Computed values

crystal & system & functional & remark & gain in potential energy (at 0.8 fs) [eV] & gain in potential energy (at 5 fs) [eV] & gain in potential energy (at 9.2 fs) [eV] & gain in potential energy (at 13.4 fs) [eV] & gain in potential energy (at 17.8 fs) [eV] & gain in potential energy (at 22.6 fs) [eV] \\
\hline
Si(100)-(2×1) surface with all dimers doubly occupied by Br (one per dimer atom) & one impact of a neutral 50 eV Ar atom, incident at 30° from the normal, on a line that passes 1.73 Å from Br 2.1 Å above the top and 1.54 Å from Si 1.2 Å below the top, slab at 0 K, depths below the host's highest atom, negative above it & r2SCAN molecular dynamics & one trajectory, not a mean & -0.04 & 0.02 & 0.54 & 2.80 & 8.24 & 12.53 \\